First-principles data

| Compound | Space group | Method | Remark | Result |
|---|---|---|---|---|
| FeMoO4 | P2/c | r2SCAN+U | - | largest atomic magnetic moment 3.42 Bohr magnetons; saturation magnetisation μ_0M_s 0.00 T |
| Ni8O7 | P-3m1 | DFT-r2SCAN | - | largest atomic magnetic moment 1.57 Bohr magnetons; saturation magnetisation μ_0M_s 0.00 T; E(lowest non-FM order) − E(FM) -184 meV per magnetic atom |
| LuMn26Co27 | Pm-3m | DFT-r2SCAN | - | largest atomic magnetic moment 3.13 Bohr magnetons; saturation magnetisation μ_0M_s 1.97 T; spin polarization ratio at the Fermi energy (absolute value) 79 %; E(lowest non-FM order) − E(FM) 15 meV per magnetic atom |
| CoNi2GeAs | Pnma | DFT-r2SCAN | - | largest atomic magnetic moment 0.81 Bohr magnetons; saturation magnetisation μ_0M_s 0.00 T; spin polarization ratio at the Fermi energy (absolute value) 0.00 %; E(lowest non-FM order) − E(FM) -7 meV per magnetic atom |
| La7O6(O2)5 | C2/m | DFT-r2SCAN | the magnetic order is undecided | largest atomic magnetic moment 0.33 Bohr magnetons; saturation magnetisation μ_0M_s 0.03 T; E(lowest non-FM order) − E(FM) 0.0 meV per magnetic atom |
| Ni7AlP | Pmmm | DFT-r2SCAN | the magnetic order is undecided | largest atomic magnetic moment 0.36 Bohr magnetons; saturation magnetisation μ_0M_s 0.00 T; spin polarization ratio at the Fermi energy (absolute value) 0.00 %; E(lowest non-FM order) − E(FM) -0.7 meV per magnetic atom |
| FeAl12Mo11O36 | Cm | r2SCAN+U | the magnetic order is undecided | largest atomic magnetic moment 3.94 Bohr magnetons; saturation magnetisation μ_0M_s 0.00 T; E(lowest non-FM order) − E(FM) -67 meV per magnetic atom |
| NiInRh2O6 | R3 | DFT-r2SCAN | - | largest atomic magnetic moment 1.45 Bohr magnetons; saturation magnetisation μ_0M_s 0.11 T; spin polarization ratio at the Fermi energy (absolute value) 100 %; E(lowest non-FM order) − E(FM) 35 meV per magnetic atom |